Calculated properties

Crystal; Symmetry; Method; net magnetic moment μ [Bohr magnetons per atom]
FNTi; R-3m; r2SCAN+D4; 0.0